{"formula": "gaseous BH2(NiPr2)", "case": "name: (diisopropylamino)borane", "xc": "G0W0@ωB97X-D3(BJ)//ωB97X-D3(BJ)", "remark": "not checked against measurements", "electron binding energy of occupied level 15, numbered downward from the highest with degenerate levels taken together [eV]": 20.1, "electron binding energy of occupied level 16, numbered downward from the highest with degenerate levels taken together [eV]": 22.5, "electron binding energy of occupied level 17, numbered downward from the highest with degenerate levels taken together [eV]": 23.7, "electron binding energy of occupied level 18, numbered downward from the highest with degenerate levels taken together [eV]": 25.1, "electron binding energy of occupied level 19, numbered downward from the highest with degenerate levels taken together [eV]": 28.2}